According to ωB97X-D3(BJ), gaseous ZnMeI (name: iodo(methyl)zinc) has a Hirshfeld atomic charge of Zn of 0.46 e, a Hirshfeld charge of the methyl ligand of -0.19 e and a Hirshfeld atomic charge of I of -0.26 e.
According to ωB97X-D3(BJ), gaseous ZnCp2⁻ (doublet, rearranged, anion of: bis(cyclopentadienyl)zinc) has a Hirshfeld atomic charge of Zn of 0.25 e and a Zn Hirshfeld spin population of 0.68.
According to ωB97X-D3(BJ), gaseous ZnCl2(py)⁻ (doublet, anion of: dichloro(pyridine)zinc) has a Hirshfeld atomic charge of Zn of 0.44 e, a Hirshfeld partial charge on each chlorine atom of -0.44 e, a Hirshfeld charge on the pyridine ligand of -0.57 e, a Zn Hirshfeld spin population of 0.03, a per-atom Cl Hirshfeld spin population of 0.00 and a Hirshfeld spin population on the pyridine ligand of 0.97.
At the ωB97X-D3(BJ) level, gaseous ZnCl2(AsH3)⁻ (doublet, anion of: (arsine)dichlorozinc) shows a Hirshfeld atomic charge of Zn of 0.04 e, a Hirshfeld partial charge on each chlorine atom of -0.49 e, a Hirshfeld charge on the arsine ligand of -0.07 e, a Zn Hirshfeld spin population of 0.78, a per-atom Cl Hirshfeld spin population of 0.09 and a Hirshfeld spin population on the arsine ligand of 0.05.
At the ωB97X-D3(BJ) level, gaseous ZnCl(StBu)⁺ (doublet, cation of: (tert-butanethiolato)chlorozinc) shows a Hirshfeld atomic charge of Zn of 0.59 e, a Hirshfeld atomic charge of Cl of -0.20 e, a Hirshfeld charge on the tert-butanethiolato ligand of 0.60 e, a Zn Hirshfeld spin population of 0.03, a Cl Hirshfeld spin population of 0.00 and a Hirshfeld spin population on the tert-butanethiolato ligand of 0.96.
At the ωB97X-D3(BJ) level, gaseous ZnCl2(thf)⁺ (doublet, cation of: dichloro(tetrahydrofuran)zinc) shows a Hirshfeld atomic charge of Zn of 0.62 e, a Hirshfeld partial charge on each chlorine atom of -0.03 e, a Hirshfeld charge on the tetrahydrofuran ligand of 0.43 e, a Zn Hirshfeld spin population of 0.01, a per-atom Cl Hirshfeld spin population of 0.50 and a Hirshfeld spin population on the tetrahydrofuran ligand of 0.00.
According to ωB97X-D3(BJ), gaseous ZnEt(SMe)⁺ (doublet, cation of: ethyl(methanethiolato)zinc) has a Hirshfeld atomic charge of Zn of 0.58 e, a charge on the ethyl moiety from Hirshfeld population analysis of -0.04 e, a Hirshfeld charge on the methanethiolato ligand of 0.46 e, a Zn Hirshfeld spin population of 0.04, a Hirshfeld spin population on the ethyl ligand of -0.01 and a Hirshfeld spin population on the methanethiolato ligand of 0.97.
At the ωB97X-D3(BJ) level, gaseous ZnCl2(NH3)⁺ (doublet, cation of: amminedichlorozinc) shows a Hirshfeld atomic charge of Zn of 0.62 e, a Hirshfeld partial charge on each chlorine atom of -0.02 e, a Hirshfeld charge on the NH3 ligand of 0.43 e, a Zn Hirshfeld spin population of 0.01, a per-atom Cl Hirshfeld spin population of 0.49 and an ammine ligand spin population (Hirshfeld) of 0.00.